Formula	Space group	Case	Theory	Remark	Minimum Sn–N interatomic distance in charge state -4 [angstrom]	off-center distance of the Sn dopant, charge state -4 [angstrom]
Si2CN4	Aea2	Sn incorporated on the C sublattice (SnC)	DD-RSH-CAM	this charge state isn't settled	1.96	1.42